Simulation summary

PBEsol on r²SCAN+rVV10 geometries gives perovskite SrZrO3 with 1 Zn for Zr and 2 La for Sr in 8 formula units (lowest arrangement found, stress-free, space group P1, pseudocubic axes a ≤ b ≤ c) (remark: not checked against measurements) a site-averaged aa component of the O Born effective charge tensor of -2.73 e, an average Born effective charge of O along the b axis of -2.77 e and a mean Born effective charge Z*_cc of O of -2.76 e.